rev-vdW-DF2 gives one O-for-Al substitution 1.1 Å deep in Al3Ti(110) with Al termination (oxygen relaxes away from the ideal site) (remark: metastable, as a structure with a displaced host atom lies lower) a perpendicular height of oxygen measured from the outermost atoms of the clean surface of 0.04 Å, a deviation of the oxygen atom from the regular lattice position of 1.71 Å, a distance between O and the closest Al atom of 1.87 Å, a distance between O and the closest Ti atom of 1.95 Å, a Bader charge on O of -1.55 e and a maximum host-atom displacement of 0.34 Å. rev-vdW-DF2 gives subsurface interstitial O under the ferromagnetic Co(0001) surface (O areal density 2.1 nm⁻², energetically preferred site between 2.15 and 4.3 Å deep) a perpendicular height of oxygen measured from the outermost atoms of the clean surface of -2.90 Å, a distance between O and the closest Co atom of 1.90 Å, a Bader charge on O of -1.06 e and a change in the slab's magnetic moment of 0.5 μB. rev-vdW-DF2 predicts that interstitial O in the subsurface of Al/Ir-terminated IrAl(110) (least tightly bound of 3 adsorbed O per cell (5.9 per nm²), incorporated at its most favorable site up to 2.15 Å into the slab, with the others kept on the surface) (remark: metastable, as a structure with another adatom moved lies lower) has a perpendicular height of oxygen measured from the outermost atoms of the clean surface of -1.13 Å, a distance between O and the closest Al atom of 1.82 Å, a distance between O and the closest Ir atom of 2.16 Å, a distance from O to its nearest O neighbor in the adlayer of 2.73 Å and a Bader charge on O of -1.31 e. rev-vdW-DF2 predicts that subsurface oxygen occupying an interstitial position in Rh(111) (1.8 × 10¹⁴ O atoms/cm², most stable position down to a depth of 2.15 Å) has a perpendicular height of oxygen measured from the outermost atoms of the clean surface of -1.17 Å, a distance between O and the closest Rh atom of 1.88 Å and a Bader charge on O of -0.78 e. rev-vdW-DF2 predicts that the transition state for diffusion of O into the Si-terminated tetragonal MoSi2(112) surface (O coverage 4.8 nm⁻² (4 per cell), least strongly bound atom between its lowest-energy surface and subsurface (depth ≤ 2.15 Å) sites, others stay on the surface) has a perpendicular height of oxygen measured from the outermost atoms of the clean surface of -0.53 Å, a distance between O and the closest Si atom of 1.76 Å, a distance from O to its nearest O neighbor in the adlayer of 2.29 Å and a Bader charge on O of -1.54 e. rev-vdW-DF2 gives the transition state for diffusion of O into the Al-terminated γ-TiAl(110) surface (indices of the four-atom cell, 1.5 O atoms/nm², between its most stable site on the surface and that up to 2.15 Å deep) a perpendicular height of oxygen measured from the outermost atoms of the clean surface of -1.74 Å, a distance between O and the closest Al atom of 1.82 Å, a distance between O and the closest Ti atom of 1.89 Å and a Bader charge on O of -1.59 e. rev-vdW-DF2 gives O in place of one Si atom 5.4 Å below the Si-terminated C49-TiSi2(021) surface (axes a < c < b) (remark: the real surface would probably be partly covered by its own adatoms) a perpendicular height of oxygen measured from the outermost atoms of the clean surface of -4.72 Å, a deviation of the oxygen atom from the regular lattice position of 0.77 Å, a distance between O and the closest Si atom of 1.79 Å, a distance between O and the closest Ti atom of 2.06 Å, a Bader charge on O of -1.41 e and a maximum host-atom displacement of 0.17 Å. rev-vdW-DF2 predicts that atomic O on the Ru/Si-terminated CsCl-type RuSi(110) surface (5.5 O/nm² adlayer (4 per cell), weakest-bound atom in its most stable position, in the presence of the other adatoms) (remark: the layer reconstructs the surface, and other reconstructions may be lower) has a perpendicular height of oxygen measured from the outermost atoms of the clean surface of 0.96 Å, a distance between O and the closest Si atom of 1.65 Å, a distance between O and the closest Ru atom of 2.05 Å, a distance from O to its nearest O neighbor in the adlayer of 2.54 Å and a Bader charge on O of -1.26 e. rev-vdW-DF2 predicts that subsurface interstitial O under the Si-terminated Mo3Si(110) surface (1.5 O atoms/nm², most stable site up to 2.15 Å deep) has a perpendicular height of oxygen measured from the outermost atoms of the clean surface of -0.78 Å, a distance between O and the closest Mo atom of 1.99 Å and a Bader charge on O of -1.16 e. rev-vdW-DF2 predicts that subsurface O_i in Al3Ta(110) (Al termination) (O areal density 1.4 nm⁻², energetically preferred site between 2.15 and 4.3 Å deep) has a perpendicular height of oxygen measured from the outermost atoms of the clean surface of -3.83 Å, a distance between O and the closest Al atom of 1.95 Å, a distance between O and the closest Ta atom of 2.11 Å and a Bader charge on O of -1.84 e. rev-vdW-DF2 predicts that interstitial O in the subsurface of Al/Ni-terminated NiAl(110) (least tightly bound of 4 adsorbed O per cell (5.7 per nm²), incorporated at its most favorable site up to 2.15 Å into the slab, with the others kept on the surface) has a perpendicular height of oxygen measured from the outermost atoms of the clean surface of -1.19 Å, a distance between O and the closest Al atom of 1.80 Å, a distance between O and the closest Ni atom of 2.01 Å, a distance from O to its nearest O neighbor in the adlayer of 2.71 Å and a Bader charge on O of -1.44 e. rev-vdW-DF2 predicts that the transition state of oxygen in-diffusion at the (111) surface of iridium (the most weakly bound atom of an adsorbed layer of 5.2 O atoms/nm² (3 per cell), with the others left on the surface, between its most stable site up to 2.15 Å deep and that 2.15 to 4.3 Å deep) has a perpendicular height of oxygen measured from the outermost atoms of the clean surface of -2.53 Å, a distance between O and the closest Ir atom of 1.95 Å, a distance from O to its nearest O neighbor in the adlayer of 4.68 Å and a Bader charge on O of -0.80 e. rev-vdW-DF2 gives the transition state of oxygen in-diffusion at the (10-10) surface of ruthenium (θ_O = 1.4 atoms/nm², between the lowest energy minima in the depth ranges 0–2.15 Å and 2.15–4.3 Å) a perpendicular height of oxygen measured from the outermost atoms of the clean surface of -2.96 Å, a distance between O and the closest Ru atom of 1.88 Å and a Bader charge on O of -0.92 e. rev-vdW-DF2 predicts that interstitial oxygen just below the aluminum-terminated (001) surface of θ-phase CuAl2 (least tightly bound of 7 adsorbed O per cell (9.6 per nm²), incorporated at its most favorable site up to 2.15 Å into the slab, with the others kept on the surface) (remark: the layer reconstructs the surface, and other reconstructions may be lower; a host atom moved far off its site) has a perpendicular height of oxygen measured from the outermost atoms of the clean surface of -0.89 Å, a distance between O and the closest Al atom of 1.83 Å, a distance from O to its nearest O neighbor in the adlayer of 2.68 Å and a Bader charge on O of -1.73 e. rev-vdW-DF2 predicts that atomic O on the Si-terminated tetragonal WSi2(112) surface (9.7 O/nm² adlayer (8 per cell), weakest-bound atom in its most stable position, in the presence of the other adatoms) (remark: the layer reconstructs the surface, and other reconstructions may be lower) has a perpendicular height of oxygen measured from the outermost atoms of the clean surface of 1.55 Å, a distance between O and the closest Si atom of 1.68 Å, a distance from O to its nearest O neighbor in the adlayer of 2.71 Å and a Bader charge on O of -1.55 e. rev-vdW-DF2 predicts that substitutional O at a site 3.6 Å below the Cu(100) surface (oxygen relaxes away from the ideal site) has a perpendicular height of oxygen measured from the outermost atoms of the clean surface of -4.44 Å, a deviation of the oxygen atom from the regular lattice position of 0.89 Å, a distance between O and the closest Cu atom of 2.04 Å, a Bader charge on O of -0.96 e and a maximum host-atom displacement of 0.05 Å.